DFT results

Task: estimate the PBEsol result for CuAu-ordered InGaP2 (P-4m2) (+1.5% uniaxial strain along [110], other dimensions held).
Answer: strain energy 1.611 meV/atom and uniaxial tensile stress (negative in compression) 1.625 GPa